DFT results

| formula | symmetry | theory | shear modulus G [GPa] | elastic modulus [GPa] |
|---|---|---|---|---|
| Au3ScO6 | P-1, #2 | r2SCAN | 39 | 106 |